{"compound": "Ga4Pd2Sc", "space_group": "No. 166", "system": "-2% uniaxial deformation along [11-20]", "method": "PET-OMAD-S (machine-learned potential)", "strain-induced change in total energy [meV/atom]": 1.971, "applied uniaxial stress (σ > 0 for tension) [GPa]": -1.814}